Computed values

[HSE12] MgCdZn4Se2Te4 (C222): K_0 = 49 GPa
[PET-OMAD-S (machine-learned potential)] PbSnSi2O8 (P2/m): K_0 = 216 GPa